DFT results

| compound | theory | remark | result |
|---|---|---|---|
| AgAlTe2(110) deposited on AlSb(110) | r²SCAN+rVV10 | not checked against measurements | valence band discontinuity ΔE_v (positive if higher in AgAlTe2) -0.41 eV; conduction band discontinuity ΔE_c (positive if higher in AgAlTe2) -0.09 eV |
| F-43m ZnTe(110) on P-4m2 InGaSb2(112) [zincblende (110)] | r²SCAN+rVV10 | not checked against measurements | valence band discontinuity ΔE_v (positive if higher in ZnTe) -0.65 eV; conduction band discontinuity ΔE_c (positive if higher in ZnTe) 1.08 eV |
| SmSI(0001) deposited on ZrSe2(0001) | r²SCAN+rVV10 with HSE06 band edges | 4f levels left out | valence band discontinuity ΔE_v (positive if higher in SmSI) -0.58 eV; conduction band discontinuity ΔE_c (positive if higher in SmSI) 1.75 eV |
| Pnma LaLuO3(001) on F-43m SiC(110) | r²SCAN+rVV10 with HSE06 band edges | - | valence band discontinuity ΔE_v (positive if higher in LaLuO3) -1.88 eV; conduction band discontinuity ΔE_c (positive if higher in LaLuO3) 2.45 eV |